formula & symmetry & system & theory & remark & result \\
\hline
cubic Y2O3 & - & substitutional rhodium impurity at the yttrium site, on the 8a site with 6 O neighbours at a mean 2.28 Å & r2SCAN meta-GGA & this charge state isn't settled & distance from the Rh atom to its nearest neighbour, O (charge -3) 2.04 Å; displacement of the Rh atom from the lattice site (charge -3) 1.25 Å; distance from the Rh atom to its nearest neighbour, O (charge -4) 2.08 Å; displacement of the Rh atom from the lattice site (charge -4) 1.37 Å \\
ZnInGaO4 & #160 & substitutional rhodium impurity at the gallium site & HSE06 hybrid DFT & - & distance from the Rh atom to its nearest neighbour, O (charge +2) 1.87 Å; displacement of the Rh atom from the lattice site (charge +2) 0.00 Å; distance from the Rh atom to its nearest neighbour, O (charge +1) 1.91 Å; displacement of the Rh atom from the lattice site (charge +1) 0.08 Å; distance from the Rh atom to its nearest neighbour, O (charge 0) 2.00 Å; displacement of the Rh atom from the lattice site (charge 0) 0.00 Å \\
hexagonal La2O3 & - & substitutional rhodium impurity at the lanthanum site & r2SCAN meta-GGA & - & distance from the Rh atom to its nearest neighbour, O (charge +5) 1.94 Å; displacement of the Rh atom from the lattice site (charge +5) 0.50 Å; distance from the Rh atom to its nearest neighbour, O (charge +3) 1.96 Å; displacement of the Rh atom from the lattice site (charge +3) 0.26 Å; distance from the Rh atom to its nearest neighbour, O (charge +2) 2.01 Å; displacement of the Rh atom from the lattice site (charge +2) 0.27 Å \\